Task: estimate the r2SCAN+rVV10 result for a Pd(100)/BaZrN2(001) stack (remark: this method failed a lab check: work of separation).
Answer: separation work 1.77 J/m2

Task: estimate the r2SCAN+rVV10 result for a TaTe4(100)/α-W(110) stack.
Answer: separation work 2.16 J/m2, shortest interatomic distance across the interface 2.66 Å and contact potential difference Φ(TaTe4) − Φ(W) -0.0921 eV

Task: estimate the r2SCAN+rVV10 result for Fm-3m PbTe(111) on P63/mmc MoTe2(0001).
Answer: separation work 0.292 J/m2, shortest interatomic distance across the interface 3.42 Å and interfacial dipole -0.0307 eV

Task: estimate the r2SCAN+rVV10 result for a TiRu(100)/AlN(10-10) stack, coincidence cell 2 (remark: this method failed a lab check: work of separation).
Answer: separation work 2.73 J/m2

Q: What does r2SCAN+rVV10 give for a ZnO2H2(101)/rhombohedral Al2O3(01-12) stack, coincidence cell 2?
A: The separation work is 2.11 J/m2, the shortest interatomic distance across the interface is 1.63 Å and the interfacial dipole is -0.754 eV.

Task: estimate the r2SCAN+rVV10 result for a BaSb2O6(11-20)/AlInAs2(001) [zincblende (100)] stack.
Answer: separation work 0.771 J/m2, shortest interatomic distance across the interface 2.13 Å and interfacial dipole 0.0840 eV

Task: estimate the r2SCAN+rVV10 result for R-3m RbDyS2(0001) on F-43m InP(111)A, fit 3.
Answer: separation work 0.326 J/m2, shortest interatomic distance across the interface 3.43 Å and interfacial dipole -1.59 eV

Task: estimate the r2SCAN+rVV10 result for a LaTe(100)/YH2(111) stack.
Answer: separation work 0.784 J/m2, shortest interatomic distance across the interface 2.40 Å and contact potential difference Φ(LaTe) − Φ(YH2) -0.130 eV